r²SCAN+SOC predicts that the (11$\bar{2}$0) face of rhombohedral IrRh$_2$Pt [R$\bar{3}$m] (5.4 Å film) (remark: doubtful: it includes the strain energy of another functional's geometry) has a specific surface energy of 2.67 J m⁻².